According to scalar-relativistic r2SCAN, a pair of neutral Cr and Ni atoms in vacuum (lowest state found, referenced to the free atoms) (remark: not checked against measurements) has a potential energy of interaction with the atoms 0.6 Å apart of 571.1 eV, a potential energy of interaction with the atoms 0.7 Å apart of 312.5 eV, a potential energy of interaction with the atoms 0.8 Å apart of 181.0 eV, a potential energy of interaction with the atoms 0.9 Å apart of 107.7 eV, a potential energy of interaction with the atoms 1 Å apart of 63.71 eV and a potential energy of interaction with the atoms 1.1 Å apart of 37.54 eV.

According to scalar-relativistic PBE0, an isolated pair of neutral Kr and Sb atoms (lowest electronic state found, relative to the separate atoms) (remark: not checked against measurements) has a potential energy of interaction with the atoms 1.3 Å apart of 72.45 eV, a potential energy of interaction with the atoms 1.4 Å apart of 50.51 eV, a potential energy of interaction with the atoms 1.5 Å apart of 35.26 eV, a potential energy of interaction with the atoms 1.6 Å apart of 24.64 eV, a potential energy of interaction with the atoms 1.8 Å apart of 12.17 eV and a potential energy of interaction with the atoms 2 Å apart of 6.229 eV.

At the scalar-relativistic r2SCAN level, a pair of neutral Rh and Pb atoms in vacuum (lowest state found, referenced to the free atoms) (remark: not checked against measurements; lacks spin-orbit coupling, which matters here) shows a potential energy of interaction with the atoms 1.8 Å apart of 6.315 eV, a potential energy of interaction with the atoms 2 Å apart of 0.254 eV, a potential energy of interaction with the atoms 2.2 Å apart of -1.982 eV and a potential energy of interaction with the atoms 2.4 Å apart of -2.565 eV.

At the scalar-relativistic CCSD(T) level, a pair of neutral Zr and Bi atoms in vacuum (lowest state found, referenced to the free atoms) (remark: not checked against measurements) shows a potential energy of interaction with the atoms 0.5 Å apart of 3852.8 eV, a potential energy of interaction with the atoms 0.6 Å apart of 2136.6 eV, a potential energy of interaction with the atoms 0.7 Å apart of 1259.9 eV, a potential energy of interaction with the atoms 0.8 Å apart of 759.5 eV, a potential energy of interaction with the atoms 0.9 Å apart of 470.0 eV and a potential energy of interaction with the atoms 1 Å apart of 301.3 eV.

According to scalar-relativistic CCSD(T), a pair of neutral Be and Cd atoms in vacuum (lowest state found, referenced to the free atoms) (remark: not checked against measurements; less sure, as one determinant describes the pair poorly) has a potential energy of interaction with the atoms 0.7 Å apart of 157.7 eV and a potential energy of interaction with the atoms 2.2 Å apart of 0.674 eV.

According to scalar-relativistic CCSD(T), a pair of neutral N and Mn atoms in vacuum (lowest state found, referenced to the free atoms) (remark: not checked against measurements) has a potential energy of interaction with the atoms 0.125 Å apart of 8683.4 eV, a potential energy of interaction with the atoms 0.15 Å apart of 6329.7 eV, a potential energy of interaction with the atoms 0.2 Å apart of 3628.6 eV, a potential energy of interaction with the atoms 0.25 Å apart of 2239.1 eV, a potential energy of interaction with the atoms 0.3 Å apart of 1472.2 eV and a potential energy of interaction with the atoms 0.35 Å apart of 1021.1 eV.

At the scalar-relativistic MP2 level, a pair of neutral Li and Os atoms in vacuum (lowest state found, referenced to the free atoms) (remark: not checked against measurements; lacks spin-orbit coupling, which matters here) shows a potential energy of interaction with the atoms 0.7 Å apart of 120.5 eV, a potential energy of interaction with the atoms 0.8 Å apart of 72.45 eV, a potential energy of interaction with the atoms 0.9 Å apart of 43.89 eV, a potential energy of interaction with the atoms 1 Å apart of 26.73 eV, a potential energy of interaction with the atoms 1.1 Å apart of 16.52 eV and a potential energy of interaction with the atoms 1.2 Å apart of 10.51 eV.

At the scalar-relativistic MP2 level, an isolated pair of neutral Ca and Tc atoms (lowest electronic state found, relative to the separate atoms) (remark: not checked against measurements) shows a potential energy of interaction with the atoms 0.7 Å apart of 521.3 eV, a potential energy of interaction with the atoms 0.8 Å apart of 307.1 eV, a potential energy of interaction with the atoms 0.9 Å apart of 183.4 eV, a potential energy of interaction with the atoms 1 Å apart of 113.2 eV, a potential energy of interaction with the atoms 1.1 Å apart of 71.07 eV and a potential energy of interaction with the atoms 1.2 Å apart of 44.96 eV.

At the scalar-relativistic LDA level, a pair of neutral In and Bi atoms in vacuum (lowest state found, referenced to the free atoms) (remark: not checked against measurements; lacks spin-orbit coupling, which matters here) shows a potential energy of interaction with the atoms 2 Å apart of 2.375 eV, a potential energy of interaction with the atoms 2.2 Å apart of -0.394 eV, a potential energy of interaction with the atoms 2.4 Å apart of -1.578 eV and a potential energy of interaction with the atoms 2.6 Å apart of -2.084 eV.

At the scalar-relativistic MP2 level, a pair of neutral S and Co atoms in vacuum (lowest state found, referenced to the free atoms) (remark: not checked against measurements) shows a potential energy of interaction with the atoms 0.6 Å apart of 482.7 eV, a potential energy of interaction with the atoms 0.7 Å apart of 273.3 eV, a potential energy of interaction with the atoms 0.8 Å apart of 151.7 eV, a potential energy of interaction with the atoms 0.9 Å apart of 86.78 eV, a potential energy of interaction with the atoms 1 Å apart of 51.18 eV and a potential energy of interaction with the atoms 1.1 Å apart of 30.45 eV.

At the scalar-relativistic CCSD(T) level, an isolated pair of neutral Fe and Ru atoms (lowest electronic state found, relative to the separate atoms) (remark: not checked against measurements; less sure, as one determinant describes the pair poorly) shows a potential energy of interaction with the atoms 1 Å apart of 102.5 eV, a potential energy of interaction with the atoms 1.6 Å apart of 2.179 eV, a potential energy of interaction with the atoms 1.8 Å apart of -1.029 eV and a potential energy of interaction with the atoms 2 Å apart of -1.662 eV.

According to scalar-relativistic ωB97M-V, a pair of neutral N and Pt atoms in vacuum (lowest state found, referenced to the free atoms) (remark: not checked against measurements) has a potential energy of interaction with the atoms 0.5 Å apart of 832.6 eV, a potential energy of interaction with the atoms 0.6 Å apart of 457.4 eV and a potential energy of interaction with the atoms 0.7 Å apart of 252.8 eV.

At the scalar-relativistic r2SCAN level, a pair of neutral B and Ne atoms in vacuum (lowest state found, referenced to the free atoms) (remark: not checked against measurements) shows a potential energy of interaction with the atoms 0.25 Å apart of 793.5 eV, a potential energy of interaction with the atoms 0.3 Å apart of 556.1 eV, a potential energy of interaction with the atoms 0.35 Å apart of 409.4 eV, a potential energy of interaction with the atoms 0.4 Å apart of 300.8 eV, a potential energy of interaction with the atoms 0.45 Å apart of 220.4 eV and a potential energy of interaction with the atoms 0.5 Å apart of 161.5 eV.

At the scalar-relativistic PBE0 level, a pair of neutral Nb and Cd atoms in vacuum (lowest state found, referenced to the free atoms) (remark: not checked against measurements) shows a potential energy of interaction with the atoms 0.7 Å apart of 968.4 eV, a potential energy of interaction with the atoms 0.8 Å apart of 570.5 eV, a potential energy of interaction with the atoms 0.9 Å apart of 344.7 eV, a potential energy of interaction with the atoms 1 Å apart of 216.0 eV, a potential energy of interaction with the atoms 1.1 Å apart of 139.7 eV and a potential energy of interaction with the atoms 1.2 Å apart of 92.59 eV.

At the scalar-relativistic LDA level, a pair of neutral Zn and I atoms in vacuum (lowest state found, referenced to the free atoms) (remark: not checked against measurements) shows a potential energy of interaction with the atoms 1.3 Å apart of 42.83 eV, a potential energy of interaction with the atoms 1.4 Å apart of 27.52 eV, a potential energy of interaction with the atoms 1.5 Å apart of 17.41 eV, a potential energy of interaction with the atoms 1.6 Å apart of 10.66 eV, a potential energy of interaction with the atoms 1.8 Å apart of 3.129 eV and a potential energy of interaction with the atoms 2 Å apart of -0.141 eV.

According to scalar-relativistic MP2, a pair of neutral Te and Bi atoms in vacuum (lowest state found, referenced to the free atoms) (remark: not checked against measurements; lacks spin-orbit coupling, which matters here) has a potential energy of interaction with the atoms 2 Å apart of 3.813 eV, a potential energy of interaction with the atoms 2.2 Å apart of -0.343 eV and a potential energy of interaction with the atoms 2.4 Å apart of -1.954 eV.